Relaxed structures from a DFT study of Ti on Al's site at the perfect basal screw dislocation in AlN (P63mc)

They can include metastable forms and reference structures, such as a clean host or a free molecule. Learned potentials proposed many of the starting structures, and made any amorphous part.

The defect in the dipole's cell (Al287N288Ti, charge +1), relaxed in r2SCAN:
576
Lattice="16.2484 -14.9327 1.5532 16.1962 14.9327 -1.5536 0 0 12.4276" pbc="T T T"
N 22.73 7.169 -0.655
Al 10.133 7.765 -0.596
Al 20.935 7.769 -0.481
N 20.941 9.665 -0.457
N 20.932 4.701 -0.377
Al 11.944 5.285 -0.385
N 11.929 7.184 -0.436
N 17.332 7.179 -0.368
Al 15.537 7.766 -0.36
N 15.539 9.661 -0.359
Al 11.94 10.236 -0.445
Al 17.334 10.252 -0.355
N 15.541 4.69 -0.281
Al 17.332 5.285 -0.295
N 17.329 12.149 -0.285
Al 15.539 12.735 -0.259
N 11.928 2.195 -0.164
Al 20.896 2.808 -0.237
N 17.318 2.197 -0.126
Al 15.528 2.792 -0.135
N 15.554 -0.296 0.115
Al 17.336 0.299 0.085
N 20.926 -0.309 0.161
Al 11.957 0.293 0.158
Al 22.671 0.322 0.197
N 3.775 2.203 0.184
Al 29.067 2.793 0.182
Al 15.553 -2.194 0.262
N 25.398 2.157 0.343
N 11.961 -2.797 0.358
Al 20.94 -2.208 0.369
N 10.199 -0.305 0.352
Al 10.176 -2.19 0.504
Al 7.443 2.794 0.518
N 10.161 -5.271 0.627
Al 22.748 -4.686 0.613
N 22.734 -2.784 0.576
N 7.44 4.692 0.581
Al 25.444 5.275 0.61
N 26.384 -5.259 0.938
Al 6.537 -4.67 0.932
N 9.214 7.182 0.941
Al 23.644 7.767 0.874
N 6.525 -2.772 0.962
Al 23.651 2.789 1.02
N 23.661 4.677 0.97
Al 9.225 5.277 0.954
Al 26.4 -2.23 1.051
N 20.028 7.183 1.09
Al 12.842 7.763 1.124
N 12.845 9.658 1.114
Al 20.031 10.253 1.114
N 28.184 -2.797 1.208
Al 4.735 -2.197 1.173
N 26.416 -0.319 1.236
N 9.178 2.193 1.235
N 12.849 4.692 1.195
Al 20.024 5.293 1.177
N 14.636 7.177 1.195
Al 18.232 7.77 1.177
N 18.236 9.664 1.189
Al 14.642 10.245 1.196
Al 6.482 0.328 1.305
N 18.235 4.694 1.266
Al 14.642 5.281 1.257
N 14.639 12.142 1.279
Al 18.232 12.738 1.276
N 4.722 -0.3 1.375
N 31.782 -0.299 1.443
Al 28.207 0.291 1.417
N 14.627 2.197 1.436
N 19.999 2.196 1.362
Al 12.839 2.795 1.375
Al 18.214 2.797 1.404
Al 1.125 0.3 1.464
N 14.652 -12.742 1.675
Al 18.243 -12.135 1.7
N 12.872 -0.3 1.727
N 18.239 -0.298 1.665
Al 14.649 0.296 1.651
Al 20.012 0.306 1.666
N 28.154 2.183 1.725
N 18.254 -10.237 1.842
N 14.656 -2.788 1.833
Al 18.243 -2.198 1.828
Al 4.683 2.809 1.78
N 12.869 -10.25 1.923
Al 14.663 -9.652 1.856
Al 20.046 -9.641 1.928
N 14.653 -7.758 1.917
Al 18.248 -7.164 1.93
N 18.251 -5.269 1.918
Al 14.655 -4.683 1.916
N 20.037 -2.788 1.925
Al 12.864 -2.195 1.882
N 23.67 -0.319 1.913
Al 9.223 0.278 1.898
N 6.438 2.182 1.938
Al 26.391 2.8 1.874
N 20.045 -7.747 2.015
Al 12.86 -7.167 1.99
N 12.862 -5.277 2.001
Al 20.044 -4.687 1.988
N 9.238 -2.776 2.103
Al 23.645 -2.226 2.144
N 26.372 4.669 2.12
Al 6.504 5.274 2.123
N 9.241 -7.764 2.176
Al 23.667 -7.168 2.233
N 23.674 -5.257 2.199
Al 9.248 -4.674 2.195
N 7.455 -5.266 2.461
Al 25.465 -4.684 2.476
Al 7.456 -2.184 2.503
Al 22.73 5.271 2.536
N 22.732 7.167 2.453
Al 10.134 7.765 2.51
N 25.449 -2.753 2.573
N 10.157 4.69 2.553
Al 20.936 7.768 2.627
N 20.942 9.665 2.65
N 3.826 -2.784 2.727
N 7.502 -0.29 2.712
N 22.667 2.172 2.721
N 20.936 4.7 2.73
Al 11.944 5.285 2.722
N 11.93 7.184 2.67
N 17.332 7.179 2.739
Al 15.538 7.765 2.748
N 15.54 9.661 2.748
Al 11.945 10.232 2.663
Al 29.101 -2.206 2.789
Ti 25.403 0.238 2.825
Al 10.152 2.802 2.777
N 15.542 4.689 2.826
Al 17.332 5.284 2.812
Al 17.335 10.252 2.752
N 17.331 12.148 2.822
Al 15.541 12.735 2.85
N 11.928 2.195 2.943
Al 20.9 2.808 2.873
N 2.028 -0.296 2.991
N 29.102 -0.307 2.952
Al 3.81 0.311 2.977
Al 30.888 0.293 3.016
N 17.319 2.197 2.982
Al 15.528 2.792 2.972
N 17.342 -12.735 3.23
Al 15.557 -12.142 3.245
N 15.554 -0.296 3.223
Al 17.336 0.299 3.194
N 20.921 -0.31 3.271
Al 11.957 0.293 3.265
Al 22.653 0.328 3.326
N 3.775 2.202 3.291
Al 29.068 2.795 3.295
N 15.56 -10.246 3.394
Al 17.353 -9.648 3.403
N 17.346 -2.785 3.391
Al 15.552 -2.194 3.37
N 20.955 -10.224 3.482
Al 11.968 -9.649 3.503
N 17.349 -7.753 3.476
Al 15.554 -7.165 3.471
N 15.555 -5.272 3.47
Al 17.348 -4.681 3.462
N 11.961 -2.796 3.465
Al 20.936 -2.211 3.481
N 10.199 -0.305 3.459
N 25.429 2.156 3.451
N 11.95 -7.759 3.552
Al 20.953 -7.168 3.585
N 20.957 -5.268 3.561
Al 11.958 -4.687 3.561
Al 10.176 -2.19 3.611
Al 7.443 2.794 3.625
Al 10.157 -7.165 3.712
N 10.161 -5.271 3.734
Al 22.747 -4.683 3.73
N 22.733 -2.778 3.695
N 7.439 4.692 3.688
Al 25.449 5.277 3.721
N 22.751 -7.756 3.761
N 26.387 -5.26 4.042
Al 6.537 -4.669 4.039
N 9.215 7.18 4.047
Al 23.644 7.768 3.98
N 6.525 -2.771 4.068
N 23.667 4.672 4.079
Al 9.225 5.276 4.06
Al 26.416 -2.239 4.18
Al 23.642 2.786 4.164
N 20.028 7.183 4.197
Al 12.842 7.762 4.233
N 12.846 9.656 4.222
Al 20.031 10.253 4.221
N 28.196 -2.803 4.314
Al 4.735 -2.197 4.28
N 9.178 2.193 4.342
N 12.849 4.691 4.301
Al 20.025 5.292 4.285
N 14.636 7.177 4.302
Al 18.233 7.77 4.284
N 18.236 9.664 4.296
Al 14.642 10.244 4.304
N 26.459 -0.332 4.364
Al 6.482 0.328 4.412
N 18.236 4.694 4.373
Al 14.642 5.28 4.364
N 14.641 12.141 4.387
Al 18.233 12.738 4.384
N 4.722 -0.3 4.482
Al 28.226 0.292 4.531
N 14.627 2.197 4.543
N 20.001 2.196 4.469
Al 12.839 2.795 4.482
Al 18.215 2.797 4.511
N 31.785 -0.299 4.551
Al 1.127 0.3 4.572
N 14.652 -12.741 4.783
Al 18.243 -12.135 4.807
N 12.872 -0.3 4.834
N 18.243 -0.298 4.774
Al 14.649 0.296 4.759
Al 20.016 0.307 4.781
N 28.152 2.185 4.836
N 18.254 -10.236 4.949
N 14.656 -2.788 4.94
Al 18.243 -2.197 4.937
Al 4.683 2.809 4.886
N 12.87 -10.249 5.029
Al 14.665 -9.651 4.963
Al 20.046 -9.64 5.035
N 14.653 -7.758 5.024
Al 18.249 -7.164 5.037
N 18.251 -5.269 5.025
Al 14.655 -4.683 5.023
N 20.037 -2.787 5.036
Al 12.864 -2.196 4.99
N 23.767 -0.285 4.991
Al 9.222 0.278 5.005
N 6.438 2.181 5.045
Al 26.388 2.807 5.028
N 20.045 -7.746 5.122
Al 12.861 -7.166 5.097
N 12.862 -5.276 5.108
Al 20.044 -4.685 5.097
N 9.238 -2.776 5.21
Al 23.682 -2.203 5.248
N 26.379 4.681 5.227
Al 6.504 5.273 5.231
N 9.242 -7.764 5.282
Al 23.667 -7.171 5.34
N 23.676 -5.263 5.304
Al 9.248 -4.674 5.303
N 7.455 -5.265 5.567
Al 25.469 -4.689 5.586
Al 7.456 -2.184 5.61
Al 22.729 5.274 5.645
N 22.731 7.168 5.558
Al 10.135 7.761 5.618
N 25.461 -2.781 5.678
N 10.156 4.689 5.66
Al 20.936 7.769 5.733
N 3.826 -2.784 5.834
N 7.502 -0.29 5.819
N 22.665 2.168 5.82
N 20.936 4.699 5.837
Al 11.944 5.283 5.829
N 11.931 7.18 5.778
N 17.332 7.179 5.846
N 20.942 9.665 5.757
Al 11.941 10.235 5.769
Al 29.103 -2.207 5.901
Al 25.459 0.277 5.936
Al 10.152 2.801 5.883
N 15.541 4.689 5.932
Al 17.332 5.284 5.919
Al 15.538 7.765 5.855
N 15.54 9.66 5.856
Al 17.335 10.252 5.859
N 17.331 12.148 5.93
N 11.928 2.195 6.05
Al 20.902 2.804 5.982
Al 15.541 12.735 5.958
N 2.029 -0.296 6.099
N 29.112 -0.309 6.062
Al 3.811 0.311 6.085
Al 30.891 0.293 6.126
N 17.318 2.197 6.088
Al 15.529 2.792 6.079
N 17.344 -12.735 6.337
N 15.555 -0.296 6.33
Al 17.337 0.3 6.302
Al 15.559 -12.141 6.353
N 20.955 -0.305 6.371
Al 11.957 0.292 6.372
Al 22.712 0.318 6.422
N 3.775 2.202 6.398
Al 29.07 2.793 6.407
N 15.561 -10.245 6.501
Al 17.354 -9.648 6.51
N 17.346 -2.785 6.498
Al 15.553 -2.194 6.477
N 25.403 2.175 6.546
N 20.955 -10.225 6.588
Al 11.972 -9.646 6.611
N 17.349 -7.753 6.582
Al 15.555 -7.165 6.578
N 15.556 -5.272 6.577
Al 17.348 -4.681 6.57
N 11.961 -2.797 6.572
Al 20.951 -2.206 6.584
N 10.199 -0.305 6.566
N 11.953 -7.756 6.659
Al 20.956 -7.166 6.692
N 20.963 -5.265 6.667
Al 11.958 -4.687 6.669
Al 10.176 -2.19 6.718
Al 7.443 2.793 6.732
Al 10.158 -7.165 6.82
N 10.161 -5.271 6.84
Al 22.754 -4.675 6.832
N 22.748 -2.768 6.791
N 7.439 4.69 6.795
Al 25.447 5.277 6.829
N 22.751 -7.758 6.868
N 26.389 -5.27 7.15
Al 6.537 -4.669 7.146
Al 23.644 7.768 7.088
N 6.525 -2.771 7.175
N 23.663 4.677 7.186
Al 9.225 5.274 7.167
N 9.214 7.177 7.155
Al 26.41 -2.205 7.281
Al 23.658 2.786 7.253
N 20.028 7.183 7.303
Al 12.842 7.762 7.339
N 12.844 9.656 7.329
Al 20.031 10.253 7.328
N 28.191 -2.803 7.42
Al 4.735 -2.197 7.388
N 26.44 -0.317 7.446
N 9.178 2.192 7.449
N 12.849 4.69 7.409
Al 20.024 5.291 7.39
N 14.636 7.177 7.409
Al 18.232 7.77 7.391
N 18.236 9.664 7.404
Al 14.64 10.245 7.41
Al 6.482 0.328 7.519
N 18.235 4.693 7.479
Al 14.641 5.28 7.471
N 14.638 12.141 7.493
Al 18.232 12.738 7.491
N 4.722 -0.3 7.59
Al 28.198 0.286 7.63
N 14.627 2.197 7.649
N 20 2.195 7.573
Al 12.839 2.795 7.589
Al 18.215 2.796 7.617
N 31.787 -0.299 7.66
Al 1.128 0.3 7.68
N 14.655 -12.74 7.89
Al 18.244 -12.135 7.915
N 12.872 -0.3 7.941
N 18.252 -0.297 7.877
Al 14.649 0.296 7.865
Al 20.031 0.305 7.881
N 28.151 2.186 7.941
N 14.656 -2.788 8.047
Al 18.249 -2.197 8.041
Al 4.683 2.809 7.994
N 12.872 -10.248 8.136
N 18.255 -10.236 8.056
Al 14.666 -9.651 8.071
Al 20.047 -9.64 8.142
N 14.654 -7.757 8.131
Al 18.25 -7.164 8.144
N 18.253 -5.268 8.131
Al 14.655 -4.683 8.13
N 20.043 -2.785 8.138
Al 12.864 -2.196 8.097
N 23.737 -0.295 8.128
Al 9.222 0.278 8.112
Al 26.378 2.795 8.117
N 20.046 -7.746 8.228
Al 12.861 -7.166 8.205
N 12.863 -5.276 8.215
Al 20.048 -4.683 8.202
N 6.438 2.181 8.153
N 9.238 -2.776 8.316
N 26.376 4.676 8.333
Al 6.504 5.273 8.337
N 9.241 -7.762 8.389
Al 23.668 -7.17 8.446
N 23.677 -5.262 8.409
Al 9.248 -4.675 8.41
Al 23.679 -2.196 8.36
N 7.455 -5.265 8.674
Al 25.471 -4.684 8.687
Al 7.456 -2.185 8.717
Al 22.727 5.273 8.75
N 22.73 7.169 8.665
Al 10.134 7.762 8.724
N 25.46 -2.779 8.782
N 10.156 4.689 8.768
Al 20.936 7.769 8.84
N 3.825 -2.784 8.941
N 7.503 -0.29 8.926
N 22.659 2.173 8.922
N 20.933 4.701 8.944
Al 11.944 5.283 8.935
N 11.93 7.181 8.885
N 20.941 9.665 8.864
Al 11.939 10.237 8.875
Al 29.097 -2.205 9.003
Al 25.451 0.265 8.997
Al 10.152 2.801 8.991
N 15.541 4.689 9.039
Al 17.332 5.284 9.025
N 17.332 7.179 8.953
Al 15.537 7.766 8.962
N 15.539 9.661 8.963
Al 17.334 10.252 8.966
N 17.328 12.149 9.037
Al 20.9 2.806 9.086
Al 15.538 12.735 9.063
N 2.029 -0.296 9.207
N 29.102 -0.308 9.165
Al 3.811 0.311 9.192
Al 30.883 0.293 9.23
N 11.928 2.195 9.157
N 17.318 2.197 9.194
Al 15.528 2.792 9.186
N 17.344 -12.735 9.444
N 15.556 -0.296 9.435
Al 17.339 0.299 9.405
Al 15.559 -12.141 9.461
N 20.944 -0.305 9.484
Al 11.957 0.292 9.479
Al 22.699 0.323 9.529
N 3.775 2.202 9.505
Al 29.065 2.791 9.509
N 15.562 -10.245 9.608
Al 17.354 -9.648 9.617
N 17.348 -2.785 9.602
Al 15.554 -2.194 9.583
N 20.955 -10.225 9.695
Al 11.969 -9.65 9.717
N 17.35 -7.753 9.689
Al 15.555 -7.166 9.685
N 15.556 -5.272 9.684
Al 17.349 -4.681 9.675
N 11.961 -2.797 9.679
Al 20.949 -2.205 9.691
N 10.199 -0.305 9.673
N 25.398 2.173 9.654
N 11.952 -7.758 9.766
Al 20.956 -7.167 9.798
N 20.961 -5.267 9.773
Al 11.958 -4.688 9.776
Al 10.176 -2.19 9.825
Al 7.443 2.794 9.839
Al 10.157 -7.166 9.927
N 10.161 -5.271 9.948
Al 22.753 -4.677 9.936
N 22.743 -2.774 9.9
N 7.44 4.692 9.902
Al 25.446 5.273 9.933
N 22.751 -7.758 9.974
Al 23.644 7.767 10.194
N 26.387 -5.269 10.256
Al 6.537 -4.67 10.253
N 6.525 -2.772 10.282
Al 23.657 2.789 10.344
N 23.661 4.68 10.292
Al 9.225 5.276 10.275
N 9.215 7.179 10.263
Al 26.404 -2.204 10.38
N 20.027 7.184 10.411
Al 12.841 7.763 10.445
N 12.843 9.658 10.436
Al 20.031 10.254 10.435
N 28.187 -2.801 10.527
Al 4.735 -2.197 10.495
N 26.428 -0.316 10.545
N 12.849 4.691 10.516
Al 20.022 5.292 10.497
N 14.635 7.177 10.516
Al 18.232 7.77 10.498
N 18.235 9.664 10.51
Al 14.639 10.246 10.517
Al 6.483 0.328 10.626
N 9.178 2.193 10.556
N 18.233 4.694 10.586
Al 14.641 5.28 10.578
N 14.635 12.143 10.601
Al 18.232 12.738 10.597
N 4.722 -0.3 10.697
Al 28.188 0.286 10.729
N 19.996 2.197 10.68
Al 12.839 2.795 10.696
Al 18.212 2.797 10.724
N 31.781 -0.299 10.766
Al 1.124 0.299 10.786
N 14.627 2.197 10.756
N 14.653 -12.74 10.996
Al 18.243 -12.135 11.022
N 12.872 -0.3 11.048
N 18.243 -0.298 10.984
Al 14.649 0.296 10.971
Al 20.019 0.307 10.985
N 28.148 2.185 11.048
Al 18.246 -2.197 11.147
Al 4.683 2.809 11.101
N 12.87 -10.25 11.244
N 18.255 -10.237 11.163
Al 14.664 -9.652 11.177
Al 20.046 -9.641 11.248
N 14.654 -7.758 11.238
N 18.252 -5.269 11.238
Al 14.655 -4.683 11.236
N 14.656 -2.788 11.153
N 20.039 -2.788 11.244
Al 12.864 -2.196 11.203
N 23.725 -0.303 11.25
Al 9.223 0.278 11.219
Al 26.375 2.789 11.213
N 20.045 -7.747 11.334
Al 12.86 -7.168 11.311
Al 18.249 -7.164 11.25
N 12.862 -5.277 11.322
Al 20.045 -4.686 11.308
N 6.438 2.182 11.26
N 9.238 -2.776 11.423
N 26.373 4.67 11.442
Al 6.504 5.274 11.444
N 9.241 -7.764 11.496
N 23.675 -5.264 11.516
Al 9.248 -4.675 11.516
Al 23.67 -2.201 11.466
Al 23.668 -7.171 11.552
N 7.455 -5.266 11.781
Al 25.467 -4.687 11.791
Al 7.456 -2.185 11.824
N 25.455 -2.777 11.889
N 10.156 4.69 11.875
Al 22.726 5.274 11.855
N 3.825 -2.784 12.048
N 7.503 -0.29 12.033
N 22.655 2.171 12.029
Al 29.094 -2.205 12.107
Al 25.426 0.266 12.071
Al 10.152 2.802 12.098
N 2.028 -0.296 12.313
N 29.09 -0.307 12.273
Al 3.81 0.311 12.298
Al 30.879 0.292 12.336
N 17.343 -12.735 12.551
Al 15.558 -12.142 12.566
N 15.561 -10.246 12.715
Al 17.353 -9.648 12.724
N 17.347 -2.785 12.71
N 20.956 -10.224 12.802
Al 11.966 -9.652 12.823
N 17.349 -7.753 12.796
Al 15.554 -7.166 12.791
N 15.556 -5.272 12.791
Al 17.348 -4.681 12.782
N 11.951 -7.759 12.873
Al 20.953 -7.169 12.905
N 20.957 -5.27 12.88
Al 11.958 -4.688 12.882
Al 10.157 -7.166 13.033
N 22.751 -7.755 13.082
